First-principles data

DFT (r2SCAN) gives a (110)-oriented Ba2ZrTaO6 surface (Fm-3m) an E_vac − EF of 3.56 eV.